α-quartz silica (space group P3221, #154), substitutional carbon impurity at the oxygen site neighboring a substitutional arsenic impurity at the silicon site, charge -1, atom: C with 1 O at 1.44 Å, 1 Si at 1.77 Å and 1 As at 1.79 Å, part of the defect | PBEsol ΔSCF on r2SCAN geometries (remark: such values missed their lab check) | C 1s core-level binding energy shift relative to substitutional C on the Si site in charge state 0 -9.26 eV
Mo(110) (clean surface), C atom (bonded to 3 H and N; one of 3 alike) of intact adsorbed NMe3, coverage 0.89 per nm² | PBEsol ΔSCF on r2SCAN+rVV10 geometries (remark: not checked against measurements) | core-level C 1s binding-energy shift (relative to C bonded to 3 H and N in gaseous NMe3, after adding the adsorbate-free surface's work function) -0.85 eV
OH-terminated amorphous HfO2 (6.7 OH nm⁻²), C atom (bonded to O and 2 C, and to O of the surface) of intact adsorbed acetone, coverage 0.84 per nm² | r2SCAN ΔSCF on r2SCAN+rVV10 geometries (remark: not checked against measurements; one small patch, and a learned potential made the glass; a bond of the surface opens) | core-level C 1s binding-energy shift (relative to C bonded to O and 2 C in gaseous acetone) -1.16 eV | initial-state part of the C 1s shift (relative to C bonded to O and 2 C in gaseous acetone) 0.61 eV | final-state (screening) part of the C 1s shift (relative to C bonded to O and 2 C in gaseous acetone) -1.77 eV
bare Ru(0001), C atom (bonded to 2 H and C, and to 2 Ru of the surface) of intact adsorbed (2,4-dimethylpentadienyl)(ethylcyclopentadienyl)ruthenium, coverage 0.99 per nm² | RPBE ΔSCF on r2SCAN+rVV10 geometries (remark: not checked against measurements; partly dissociated, with a bond stretched by over 18%) | core-level C 1s binding-energy shift (relative to C bonded to 2 H, C and Ru in gaseous Ru(EtCp)(dmpd), after adding the adsorbate-free surface's work function) 0.23 eV
H-covered Si(100)-p(2×1) with all dimers doubly occupied (one H per dimer Si), C atom (in C5H3F6O2; bonded to 2 C and O) of reacted hexafluoroacetylacetone (enol) (turned into C5H3F6O2 (with H from the slab, on Si)), coverage 0.85 per nm² | PBEsol ΔSCF on r2SCAN+rVV10 geometries (remark: not checked against measurements; other products may be lower) | XPS chemical shift of C 1s referenced to C bound to O and 2 C in gaseous Hhfac, with bond lengths to heavy atoms of 1.31, 1.36 and 1.52 Å -2.70 eV
bare α-Al2O3(0001), C atom (in C5H5; bonded to H and 2 C, and to Al of the surface) of reacted ZrCp(NMe2)3 (split into C6H18N3Zr (on Al and O) and C5H5 (on Al)), coverage 0.73 per nm² | PBEsol ΔSCF on r2SCAN+rVV10 geometries (remark: not checked against measurements; other products may be lower) | core-level C 1s binding-energy shift (relative to C bonded to H, 2 C and Zr in gaseous ZrCp(NMe2)3) -1.50 eV